Calculated properties

## tetragonal P42/nmc HfO2 with Ti substituting 6.25% of the cations, clamped to the polar phase's (001) plane at -2% biaxial strain, in its own lowest orientation, one quasi-random Hf30Ti2O64 cell
DFT-PBEsol results
remark: the same calculation in r2SCAN+rVV10 missed its lab check; the tetragonal cell is distorted, and is tetragonal only on average
direction-averaged clamped-strain static permittivity: 29.6
static εr normal to the film (constant strain, C4 axis along the film normal): 19.6
lowest principal static dielectric constant at constant strain: 19.5
intermediate principal component of the static permittivity tensor (clamped): 31.5
highest principal component of the static clamped-strain permittivity: 37.7

## EtOH adsorbed on bare monoclinic HfO2(-111), coverage 0.76 per nm², intact
r2SCAN+rVV10 results
distortion energy of the surface on adsorption: 0.50 eV
deformation energy of the adsorbate: 0.24 eV
interaction energy (E_int) of the distorted fragments, adsorbate and surface: -2.36 eV
nonlocal vdW term of the adsorption energy: -0.30 eV

## clean Ru(0001) surface, reaction [C6H6N]* + Ru(cymene)(chd) → [C6H6N]Ru(cymene)* + chd (Ru(cymene)(chd) = (1,3-cyclohexadiene)(p-cymene)ruthenium) at a full inhibitor layer of aniline (bound by aniline → C6H6N* + ½ H2; 1.9 per nm²), 1.57 nm² cell
rev-vdW-DF2//r2SCAN+rVV10 results
remark: not checked against measurements; a spectator ligand has slipped on or left its metal
overall energy change of reaction from isolated reactants to isolated products: 0.10 eV

## atomic Br adsorbed on Si-terminated tetragonal MoSi2(112)
detailed balance with unit sticking on rev-vdW-DF2 results
remark: this method missed its lab check on binding energies
log10(kd/s⁻¹) for desorption at 200 °C: -20.3
log10(kd/s⁻¹) for desorption at 300 °C: -14.3
log10(kd/s⁻¹) for desorption at 400 °C: -10.2

## the aqueous cleavage of the Ge-Si bond of GeF3-SiH3 (a cluster model of SiGe) by F⁻, 3 further explicit waters, etchant at 1 mol/L, associative path
DLPNO-CCSD(T)/CBS//B3LYP-D4 plus ωB97M-V/SMD solvation results
remark: this method missed its lab check; ωB97M-V's barriers for Ge and SiGe are far above those from measured etch rates
ΔG‡ at 25 °C (maximum rise in G from the reactants or any prior minimum): 177.2 kJ/mol
log10 of the pseudo-first-order Eyring rate constant per bond in s⁻¹ at 25 °C and 1 mol/L etchant: -18.3

## amorphous phase of InGaZnO4 (3 K/ps quench), O atom (bonded to 1 In and 2 Ga; 3.17 Å from the defect) at an O vacancy holding one H (charge -1; as H on metal; the missing O was bonded to 2 In and 1 Ga; nearest metals Ga at 1.7 Å, In at 1.8 Å, In at 2.2 Å, Ga at 3.3 Å and Zn at 3.5 Å)
DFT-r2SCAN results
remark: not checked against measurements; a learned potential made the glass; it may ionize in a larger cell; metals trap two of the electrons, and in HSE06 such forms are almost never as stable as charge +1; without the cell's charged background, about 0.2 eV higher per unit of positive charge; with the core hole its sign may differ
ΔEB(O 1s, initial state) with respect to the pristine-film O average: 0.09 eV
defect-induced initial-state shift in the O 1s binding energy of the same atom: -0.03 eV

## reaction TiCpCl3* → TiCpCl2* + Cl* on Si-terminated C54-TiSi2(111) precovered with 18.4 Si per nm², 1.36 nm² cell
RPBE//rev-vdW-DF2 results
remark: the surface itself rearranges; the layer rearranges into a lower form than its reference; an adsorbed state may be short-lived; the layer is metastable; only an estimate, as no saddle converged; a reactant or product has no intact minimum
reverse barrier height, Eb,rev, from products at infinite separation on the surface: 1.15 eV

## H-for-O substitution in a monoclinic ZrO2(010) stack with TiN(001) electrodes on both sides, 1.8 Å from the electrode's outer plane at interface 1, at a site bonded to 1 Ti + 2 Zr, 9.2×10¹³ per cm²
DFT-PBEsol results
remark: one site in one model; not checked against measurements
defect formation energy, EF set by the metal electrode, μ from the total energies of the H2 and O2 molecules: 4.71 eV

## intermediate in the aqueous cleavage of the Ti-N bond of Ti(OH)3-NH2 (a cluster model of the oxidised surface of a nitride of Ti) by F⁻, 3 further explicit waters, etchant at 1 mol/L, a path on which the metal first binds the new group; at this point: with the bond whole and a new group other than water on the metal
B3LYP-D4/C-PCM results
interatomic distance r(Ti-N) for the bond to the departing group: 2.232 Å
interatomic distance between Ti and F in the new bond: 1.920 Å
angle subtended at the central atom by the added group and the leaving group: 161 °

## aqueous [Cu(C3H4N2)2(H2O)4]²⁺, octahedral, doublet, ligand bound by 2 ring N, protonated at ring N ×2; ligand, in any protonation state: imidazole
B3LYP-D4/C-PCM with no outer waters results
internuclear distance between the most positively charged H and the O bonded to it: 0.972 Å
ZPE: 641.2 kJ/mol
number of atoms coordinated to Cu: 6

## gaseous Ru(allyl)Br(CO)3, name: (allyl)bromotricarbonylruthenium
ωB97X-D3(BJ) results
zero point energy (ZPE): 2.716 eV

## Hf(MeCp)2Me(OMe) adsorbed on dried amorphous SiO2, with strained, exposed Si and 1.4 free OH per nm², coverage 0.69 per nm², intact
r2SCAN+rVV10 results
remark: one small patch, and a learned potential made the glass; the surface is metastable, as it has a lower form
net Bader charge of the adsorbate: 0.02 e
adsorption-induced vacuum level shift: -0.50 eV